Computed values

Crystal, Symmetry, System, Functional, Remark, Substitution energy [eV]
tetragonal Cd1 P2 Si1, No. 122, "Ti_Cd center, substituted fraction x = 1/10", SevenNet-0 (machine-learned potential), -, -0.91
orthorhombic As2 B5 P2 Sb1, No. 44, "C_B center (next to 2 As and 2 Sb), substituted fraction x = 1/25", HSE06, doubtful: it includes the strain energy of another functional's geometry, 2.78
tetragonal Ge1 Se5 Sn4, No. 79, "Sb_Ge center, substituted fraction x = 1/4", PBEsol, doubtful, 0.44
beta1-Cu3Al, No. 225, "Ir_Al center, substituted fraction x = 1/8", r2SCAN+rVV10, -, 1.31